Calculations on Rb3K2AgSb2 (R-3m, no. 166) with DFT-PBEsol yield an incompressibility of 16 GPa.
With DFT-PBEsol, we obtain for a neutral Nb-on-Sb antisite in Nb5GaSb2 (C2/c) (32-atom cell, from the pure elements) a defect formation energy of 1.60 eV.
With DFT-PBEsol, we obtain for BaSrZr2As4O16 (C2/m, no. 12) (remark: doubtful) an effective mass of electrons of 0.87 m₀.
Calculations on Pd2Au7 (P-31m, no. 162) with EAM (force field) yield an incompressibility of 172 GPa.
Calculations on a Te atom occupying a Se lattice site (next to 1 Ag, 2 Sc and 1 Zr) in ScAgZrSe4 (Imma, no. 74) (on 1 of 32 sublattice sites) with DFT-r2SCAN yield a substitution energy of 0.89 eV.
Calculations on AgAu3Cu2Ga4 (Amm2, no. 38) with DFT-r2SCAN yield a mean atomic volume of 16.0 A^3/atom.
Calculations on Cd4Al3GaAs4S4 (R3m, no. 160) with DFT-PBEsol yield a C44 of 24.18 GPa, a highest Γ-point phonon frequency of the simulation cell of 405.3 cm-1, an enthalpy of mixing ΔH_mix from the R3m end members CdGaAsS and CdAlAsS of 0.723 meV atom⁻¹, an isotropic Poisson ratio (VRH) of 0.312, an isotropic aggregate V_P of 4.787 km/s and a polycrystalline transverse sound velocity of 2.504 km/s.
With PET-OMat-S (machine-learned potential), we obtain for Eu2MgZnAl6 (C222) an incompressibility of 53 GPa.